Simulation summary

| Formula | Symmetry | Case | Theory | Remark | Average electron effective mass [m₀] | expt. |
|---|---|---|---|---|---|---|
| SnCdSe₂ | - | isolated sheet, on the lattice of SnHgSe2 | PBEsol | - | 0.30 | - |
| ordered Na₀.₅Li₁.₅CO₃ | C2/m | at 8 GPa | PBE+D3 | - | 1.91 | - |
| ordered Ge₀.₅Si₀.₅O₂ | P2₁ | at 3 GPa | PBE | - | 0.52 | - |
| SrPbZr₂O₆ | Pmm2 | - | LDA | doubtful | 1.31 | - |
| Al₆P₅As | C222 | - | PBEsol | - | 0.31 | - |
| InBN₂ | P3m1 | - | PBEsol | - | 0.17 | - |
| LaHf₂TaO₈ | I4̄ | - | r2SCAN | doubtful | 2.19 | - |
| ordered AlP₀.₅As₀.₅ | P3m1 | +2.4% shear strain between [0001] and [1-100] | PBEsol | doubtful | 0.36 | - |
| InGa₃Al₂As₆ | P3m1 | - | r2SCAN | - | 0.09 | - |
| SnSi₂C₃ | Cmc2₁ | - | PBE | doubtful | 0.31 | - |
| BiScO3 | R3c | -1.5% biaxial strain in the (0001) plane | LDA+SOC | - | 0.83 | - |
| BaSrHfSnO₆ | Pmmm | - | r2SCAN | - | 0.36 | - |
| Sr2PbTiO6 | P4/mmm | - | r2SCAN | - | 0.22 | - |
| Y₂HfSiO₇ | Cm | - | r²SCAN+rVV10 | - | 0.49 | - |
| Ga4AlN5 | I-4m2 | - | PBE | - | 0.18 | - |
| Sc₅In₂N₇ | C2/m | -2.25% biaxial strain in the (001) plane, other dimensions held | PBEsol | - | 0.36 | - |
| ordered Sn₀.₅Si₀.₅O₂ | P4̄2₁m | - | LDA | - | 0.29 | - |
| monoclinic lithium carbonate | - | - | PBE | - | 1.86 | - |
| Y₂GeSiO₇ | Cm | - | revPBE | - | 0.50 | - |
| ZrSiN₂O | Cc | on the lattice of GeSiN2O | PBEsol | - | 1.63 | - |
| molybdenum sulfide selenide (MoSeS) | P3̄m1 | -0.8% biaxial strain in the (0001) plane | rev-vdW-DF2 | doubtful | 0.67 | - |
| Na₂Mg₃Te₄ | P4̄3m | - | WC | - | 0.18 | - |
| ordered Sn₀.₀₆₂₅Ge₀.₃₁₂₅Si₀.₆₂₅ | P1 | - | PBEsol | doubtful | 0.26 | - |
| Cu2InGaO4 | P-3m1 | +1.2% uniaxial strain along [1-100] | PBEsol | - | 0.46 | - |
| ordered In₀.₅Ga₀.₂₅Al₀.₂₅N | Pm | +2% uniaxial strain along [010], other dimensions held | r2SCAN | - | 0.13 | - |
| ordered Ge₁.₅Si₁.₅N₄ | Pm | -0.75% biaxial strain in the (001) plane | r2SCAN | - | 0.37 | - |
| BiSb₅Se₉ | - | isolated sheet, +1.6% uniaxial strain in its plane, at right angles to a shortest lattice vector | WC | - | 0.11 | - |
| alpha-quartz BeF2 | P3121 | +2.25% shear strain between [11-20] and [0001] | PBE | - | 0.67 | - |
| HfTiO4 | Pmmm | -3.6% uniaxial strain along [100], other dimensions held | PBEsol | doubtful | 0.82 | - |
| zinc silicon nitride (ZnSiN₂) | R3̄m | +3.6% shear strain between [0001] and [11-20] | PBEsol | - | 0.38 | - |
| Mg6SnO7 | R-3m | - | PBE | - | 0.76 | - |
| IGZO (InGaZnO₄) | R3m | +1.6% biaxial strain in the (0001) plane | RPBE | - | 0.19 | unstrained InGaZnO4 (amorphous): electron mass = 0.34 m_e |